At the DFT (PBE) level, Hf2ZrTa3N6 in P-62m shows a bulk modulus B of 291 GPa. At the PET-OMAD-S (machine-learned potential) level, Au3NbSeS3 in R3m shows a bulk modulus B of 40 GPa. At the PET-OMAD-S (machine-learned potential) level, HfTi3N2 in Amm2 shows a bulk modulus B of 194 GPa. According to PET-MAD-S 1.6 (machine-learned potential), TiIrSi2 in P21/m has a bulk modulus B of 171 GPa. At the SevenNet-0 (machine-learned potential) level, Co4HfZrSi4 in Cmmm shows a bulk modulus B of 174 GPa. According to MACE-MPA-0+D3(BJ) (machine-learned potential), CdIn2Se2S2 in C2 has a bulk modulus B of 35 GPa. As measured, TiN (Fm-3m) has a bulk modulus of 292 GPa. At the DFT-LDA level, rock-salt TiN shows a bulk modulus B of 325 GPa. According to rigid-ion Morse (force field), Mg3ZnO4 in Pm-3m has a bulk modulus B of 173 GPa.